Simulation summary

Q: What does r²SCAN give for diffusion of the interstitial O along the coincidence interface of Al-terminated θ-CuAl2(001) with N-terminated WC-type TaN(0001) (lattices matched 3:15 by surface cells, in-plane rotation 15°, TaN lattice strained to fit by 0.1% and -3.7%) (remark: this method missed its lab check; an idealized interface)?
A: The ΔE_m ([010]) is 2.30 eV, the ΔE_m ([-100]) is 2.30 eV, the migration barrier along the easiest direction, referenced to bulk is 0.94 eV and the migration barrier in the easiest direction minus the bulk's, plus the segregation energy is 0.09 eV.

Task: estimate the DD-PBE0 on HSE06 geometries result for S on O's site next to Ti on Hf's site in monoclinic HfO2 (space group P21/c) (charge +1, spin 1/2, on the O site with 3 Hf at a mean 2.08 Å, about C1 symmetry, nucleus: Ti with 6 O at 1.87 to 2.45 Å and 1 S at 2.32 Å, part of the defect, 2.32 Å from the atom with the most spin) (remark: this charge is never the stable one).
Answer: spin density integrated over the atom's Voronoi cell 0.011 electrons

Task: estimate the RPBE//r2SCAN+rVV10 result for GaN(0001), with NH2 on three in four of the top Ga atoms and NH3 on the rest, after replacing 2.9 NH2 per nm² by Cl (1.05 nm² cell) (remark: the polar slab has an unscreened field).
Answer: E_vac(modified) − E_vac(unmodified), each relative to the potential deep in the slab 0.70 eV

Task: estimate the HISS result for a Ge dangling bond (backed by three Ge) near the interface of GeO2 on Ge(001) (0.9 Å into the Ge from interface 1, total charge 0, reaction: Ge-H + NH3 → Ge-NH2 + H2) (remark: one path at one site in one model; an end point may not be fully relaxed; not checked against measurements).
Answer: total-energy change from initial to final state 0.20 eV